With SevenNet-0 (machine-learned potential), we obtain for PtZnSn2 (P-3m1, #164) a volume of 21.8 Å3/atom.
Calculations on InGaSe3 (R32) (on the lattice of InGaS3) with r2SCAN+D3(BJ)-ATM yield a calculated VBM–CBM gap of 0.70 eV.